Crystal	Case	Functional	Remark	Result
diamond(100)-(2×1), with one F on each dimer atom	etch step (*C)2(*CF)CF + HF(g) → (*C)2CF2 + *CHF (HF breaking the C-C dimer bond), 1.01 nm² cell	r2SCAN+rVV10	charges from the smooth valence density	atoms-in-molecules charge on the reacting fluorine atom in the transition structure -0.57 e; atoms-in-molecules charge on the reacting hydrogen atom in the transition structure 0.16 e
(0001) facet of LaF<sub>3</sub>	ligand transfer F* + ZrCl4 → Cl* + ZrFCl3, which hands Cl to a top La atom (originally bonded to 9 F), A = 1.33 nm² per surface cell	r2SCAN+rVV10	-	q<sub>TS</sub>(F) of the reacting atom (Bader) -0.80 e; q<sub>TS</sub>(Zr) of the reacting atom (Bader) 2.56 e; q<sub>TS</sub>(Cl) of the reacting atom (Bader) -0.70 e
non-crystalline AlOF	ligand transfer F* + NbCl5 → Cl* + NbFCl4, which hands Cl to a top Al atom (originally bonded to 4 F and 2 O), A = 1.39 nm² per surface cell	r2SCAN+rVV10	one site of one small amorphous model; the starting site has a lower form	q<sub>TS</sub>(F) of the reacting atom (Bader) -0.83 e; q<sub>TS</sub>(Nb) of the reacting atom (Bader) 2.48 e; q<sub>TS</sub>(Cl) of the reacting atom (Bader) -0.80 e
fluorinated α-Al<sub>2</sub>O<sub>3</sub> (0001) surface with an F coverage of 15.3 nm⁻²	ligand transfer F* + CH3COCl → Cl* + CH3COF, which hands Cl to a top Al atom (originally bonded to 3 O and 3 F), A = 1.37 nm² per surface cell	r2SCAN+rVV10	the saddle covers only part of the step	q<sub>TS</sub>(F) of the reacting atom (Bader) -0.91 e; q<sub>TS</sub>(C) of the reacting atom (Bader) 1.26 e; q<sub>TS</sub>(Cl) of the reacting atom (Bader) -0.65 e